First-principles data

Calculations on ThRu4As10P2 [Imm2, #44] with DFT (r2SCAN) yield a shear modulus G of 100 GPa and an elastic modulus of 242 GPa.
With DFT (r2SCAN), we obtain for Ti2WB4 [Imm2, #44] a shear modulus G of 248 GPa and an elastic modulus of 575 GPa.